{"compound": "Pd2CoFe3", "space_group": "P3m1, trigonal", "method": "DFT (PBEsol)", "remark": "doubtful: the run may have ended in a false, metastable or unconverged electronic or spin state", "ρ [g/cc]": 9.974, "mean nearest-neighbor separation [angstrom]": 2.488, "length of lattice vector a [angstrom]": 2.600, "lattice constant c [angstrom]": 12.49, "average distance from the Pd site to its 12 nearest neighbors [angstrom]": 2.664}
{"compound": "Cr2WB3", "space_group": "Cmcm, orthorhombic", "method": "DFT (r2SCAN)", "calculated electronic band gap [eV]": 0.00}